Compound	Symmetry	System	Method	Remark	Result	lab value
Sn2Ni3(100) surface	Pnma	14.1 Å thick	r²SCAN	-	vacuum work function 4.59 eV	-
wurtzite magnesium telluride(11-20) surface	-	4.6 Å thick	PBEsol	-	surface energy σ 0.31 J m-2	-
Si5CGe4	Imm2	Bi substituting for Ge (site 1 of 2), 12.5% Bi	PBEsol	-	cell parameter a 3.845 Å; unit cell dimension b 18.98 Å; c-axis length 5.292 Å; average of the 4 shortest interatomic distances from the doping site 2.638 Å; change in average atomic volume 3.432 %	-
Sn2SiGe3	P3m1	neutral point defect Ge_i, cell size N_atoms = 24	PBEsol	-	electronic density of states near the Fermi level (within about 0.4 eV) 0.188 states/eV per atom	-
TiSSe	-	free-standing 2D crystal	PBE	doubtful	vacuum work function 5.40 eV	-
3R-molybdenum diselenide	R3m	free-standing 2D crystal, layer count 2	rev-vdW-DF2	-	energy of cleavage 0.39 J m-2	-
MoHfN2(11-20) surface	P-6m2	4.5 Å thick	BLYP	doubtful: it includes the strain energy of another functional's geometry	surface energy σ 1.17 J m-2	-
MnP-type NiSi	Pnma	-	LDA	doubtful: it includes the strain energy of another functional's geometry	formation energy -0.57 eV atom⁻¹	formation enthalpy = -89.6 kJ/mol (298 K)